First-principles data

non-crystalline Ga2O3, reaction Ga-O + NH3 → Ga-NH2 + H-O of one molecule with one Ga-O bond, at one 1.79 Å bond picked for a low transition state and for a low product, with the attacked Ga bonded to 4 O, and the leaving O to 2 Ga at an angle of 103° to the bond, with the molecule beside it, before it reacts / r2SCAN+rVV10 (remark: a learned potential made the glass; other bonds change too) / Ga–O distance for the scissile bond (attacked to departing atom): 2.92 Å / interatomic distance from the attacked Ga center to the N of the reacting molecule: 1.99 Å / distance between the N of the molecule and the transferred H: 1.04 Å / distance between the leaving-group oxygen and the transferring hydrogen: 1.74 Å
amorphous InGaZnO4, reaction Ga-O + HCl → Ga-Cl + H-O of one molecule with one Ga-O bond, at one 1.84 Å bond picked as typical, with the attacked Ga bonded to 4 O, and the leaving O to 2 Ga and 1 Zn at angles of 115° and 122° to the bond, in the product / r2SCAN+rVV10 (remark: a learned potential made the glass; other bonds change too; the molecule falls apart with no barrier; the attacked bond doesn't fully break) / Ga–O distance for the scissile bond (attacked to departing atom): 1.92 Å / interatomic distance from the attacked Ga center to the Cl of the reacting molecule: 2.60 Å / distance between the Cl of the molecule and the transferred H: 2.68 Å / distance between the leaving-group oxygen and the transferring hydrogen: 0.99 Å